First-principles data

crystal	symmetry	system	theory	remark	result	experiment
PbCdSe2	R-3m, No. 166	(11-20) facet, 6.2 Å film	PBEsol	-	electron affinity 4.43 eV	-
Al2PAs	R3m, No. 160	-	RPBE	-	hole mass (harmonic mean over directions) 0.294 m_e	-
TaNb2C3	I4/mmm	(001) surface, 13.4 Å film	r2SCAN	-	density of states within about 0.2 eV of the Fermi level 0.291 states/eV per atom	-
BiVS4	P-6m2, No. 187	tin-for-bismuth substitution, 1 in 4	PBE+D3(BJ)	-	density of states within about 0.4 eV of the Fermi level 0.653 states/eV per atom; spin polarisation near the Fermi level -9.00 %; net spin moment of the cell 2.128 μB; largest spin moment on one atom 0.625 μB	-
GeSb2SeTe3	R3m, No. 160	two-dimensional (2D) nanosheet, 1 layer	r2SCAN+rVV10	doubtful: the k-points may have missed a band edge, or a crossing of bands	electron effective mass 0.22 electron masses	-
TaGe2	P3_212, No. 153	neutral hydrogen in an interstitial position, 27-atom cell	PBE	-	largest shift of a host atom 0.187 Å	-
Hf3TiO8	I-42m	-	MACE-MPA-0 (machine-learned potential)	-	volume 11.1 Å³ per atom	-
CdZnTe2	P3m1	(11-20) surface, 9.0 Å film	SevenNet-l3i5 (machine-learned potential)	-	surface energy 0.14 J/m²	-
InAlSTe	C2	-	PET-OMAD-S (machine-learned potential)	-	highest zone-centre vibration of the computed cell 402.9 cm⁻¹	-
HfTa3C4	R-3m	neutral H interstitial, under +3% of biaxial strain in the (111) plane, 32-atom cell	PBE	-	largest shift of a host atom 0.185 Å	-
SbRhS4	-	Bi substituting for S (next to 3 Rh) in a sheet, 6.25% Bi	PBEsol	-	height between the outermost atoms 3.490 Å; mean distance from the doped site to its 3 nearest neighbours 2.736 Å; change in area per atom -1.495 %	-
TiSi3O8	C222, No. 21	-	PBE	doubtful: it includes the strain energy of another functional's geometry	energy of mixing from TiO2 and SiO2 in the I41/amd structure 47.07 meV/atom	-
rutile-type ZrO2	P42/mnm	(001) surface, 4.8 Å film	r2SCAN	-	electron affinity 1.85 eV	ZrO2 (phase not stated): electron affinity 2.07 eV
Co3Pd	Imm2, No. 44	-	MEAM (force field)	-	lowest optical phonon at the zone centre (negative if imaginary) 140.5 cm⁻¹	-
β-Si3N4	P6_3/m, No. 176	(0001) facet, 5.8 Å film	PBE	doubtful: it includes the strain energy of another functional's geometry	surface energy 2.60 J/m²	Si3N4 (phase not stated): mean surface energy 1.8 J/m² (powder, clean, not oxidised)
CaCdF4	Pmmn, No. 59	(100) facet, 7.8 Å film	PBE0@PBE	-	electron affinity 2.52 eV	-